First-principles data

Crystal; Case; Functional; Remark; Result
a free-standing (101) film of 8 cation layers cut from polar orthorhombic (Pca21) HfO2; polar axis c, with 1 × (3 O replaced by 2 N) on each face per 36 Å² cell, faces named by its polarization as cut; one-shot HSE06 on r2SCAN+rVV10 orbitals and geometries; "not checked against measurements; the film left that phase as it relaxed, and what it became depends on the search; the bare film is only metastable"; total energy change from the clean film per replacement of 3 O by 2 N, with NH₃ uptake and H₂O release (exothermic if negative) 3.349 eV
amorphous La2Hf2O7; reaction La-O + NH3 → La-NH2 + H-O of one molecule with one La-O bond, at the bond with the lowest transition state found; PBE0-D3(BJ) on r2SCAN+rVV10 geometries; "barely checked against measurements; a learned potential made the glass; probably about 0.2 eV too low, to judge by coupled cluster on molecules; the search is unsure in glasses with a metal"; reaction barrier measured from the molecule's most stable state beside the bond 0.16 eV